Compound & Space group & Theory & Spectral width of the indefinite-permittivity range [eV] & Absorptive part ε$_{2}$ of the interband dielectric function averaged from 800 to 2500 nm \\
\hline
intermetallic YPt$_{3}$Ga$_{2}$ & No. 191 & r2SCAN & 0.00 & 25 \\